Computed values

Task: estimate the RPBE result for a MoMnP(11-21) slab (No. 189) (remark: on the MoP side of (11−21), next to Mn, Mo and P).
Answer: E_ads(dissociated N2, adjacent fragments, RPBE) -0.78 eV

Q: What does RPBE give for a Fe2TiAl(100) slab (No. 225) (remark: on the Fe side of (100), next to Al, Fe and Ti)?
A: The E_ads(dissociated N2, adjacent fragments, RPBE) is -2.12 eV.